CaAgMgSi$_{2}$ [I-4m2] by r2SCAN => formation energy from the elements -0.37 eV atom⁻¹
Pb$_{2}$MgSnTe$_{4}$ [R3m], +1% biaxial strain in the (11-20) plane by r2SCAN => volume per atom 32.5 Å³ per atom